Simulation summary

At the DFT (PBEsol) level, Sr2Mn4Si3Ge (Amm2) (at 6 GPa) shows a DOS near EF (about ±0.2 eV) of 0.621 states/eV per atom, a spin polarization near the Fermi level of -29.40 % and a maximum local spin moment of 1.907 μB. According to BEEF-vdW, Ta4VFe5 (P4/mmm) (remark: doubtful) has a DOS near EF (about ±0.2 eV) of 0.846 states/eV per atom, a spin polarization near the Fermi level of 66.80 % and a maximum local spin moment of 1.412 μB. According to HISS, SrAg4Zn (P-6m2) (biaxially strained by +3% in the (0001) plane, cell otherwise fixed) has a DOS near EF (about ±0.2 eV) of 0.391 states/eV per atom, an E(ε) − E(0) of 13.73 meV per atom and an average in-plane stress (σxx + σyy)/2 (tensile > 0) of 2.992 GPa. According to DFT (PBEsol), La2Ir3NiP4 (P-4m2) (applied [110]–[001] shear of +2.4%) has a DOS near EF (about ±0.2 eV) of 0.568 states/eV per atom, an E(ε) − E(0) of 2.772 meV per atom and a shearing stress (τ) of 2.235 GPa. At the HISS+SOC level, Sc6TeSe (Amm2) (+2% biaxial strain in the (001) plane) (remark: doubtful: the average over energy may be far from the value at the Fermi level itself, and can even change the other way) shows a DOS near EF (about ±0.2 eV) of 0.830 states/eV per atom. At the HSEsol level, CdSnAs2 (Cm) shows a DOS near EF (about ±0.2 eV) of 0.066 states/eV per atom. At the DFT (PBEsol) level, BaHgBi (P6_3/mmc) shows a DOS near EF (about ±0.2 eV) of 0.484 states/eV per atom, a Hill-averaged shear modulus GH of 10.44 GPa, a polycrystalline Young's modulus (Hill) of 28.21 GPa, an elastic constant C11 of 60.23 GPa, an elastic constant C12 of 51.30 GPa and an elastic constant C13 of 17.55 GPa. At the vdW-DF-cx level, MnCo4Pt (P2/m) shows a DOS near EF (about ±0.2 eV) of 0.946 states/eV per atom, a spin polarization near the Fermi level of -53.53 % and a maximum local spin moment of 3.131 μB. At the r2SCAN-L level, LaZrAgN (Cmcm) shows a DOS near EF (about ±0.2 eV) of 0.584 states/eV per atom. At the vdW-DF3-opt2 level, Cu5Hg2Al (I4/mmm) shows a DOS near EF (about ±0.2 eV) of 0.250 states/eV per atom. According to BEEF-vdW, Co2Ru2Ni3 (R3m) has a DOS near EF (about ±0.2 eV) of 1.384 states/eV per atom, a spin polarization near the Fermi level of -41.84 % and a maximum local spin moment of 1.724 μB. According to r2SCAN+D3(BJ)-ATM, Y5O (R-3m) has a DOS near EF (about ±0.2 eV) of 0.870 states/eV per atom. At the LAK level, Au2InBi (P4/mmm) (uniaxial strain ∥ [100]: -2.25%) shows a DOS near EF (about ±0.2 eV) of 0.440 states/eV per atom, an E(ε) − E(0) of 0.936 meV per atom and a stress along the uniaxial loading direction (positive for tension) of -0.305 GPa. At the r2SCAN meta-GGA level, WAs2 (Cmc2_1) (uniaxial strain ∥ [001]: -0.5%) shows a DOS near EF (about ±0.2 eV) of 0.182 states/eV per atom, an E(ε) − E(0) of 0.320 meV per atom and a stress along the uniaxial loading direction (positive for tension) of -1.124 GPa. At the HISS level, Pd5Ag (C2/m) (biaxially strained by +2% in the (001) plane, cell otherwise fixed) shows a DOS near EF (about ±0.2 eV) of 0.927 states/eV per atom. At the MS2 level, Ba4AsSe3 (Pm-3m) shows a DOS near EF (about ±0.2 eV) of 0.568 states/eV per atom.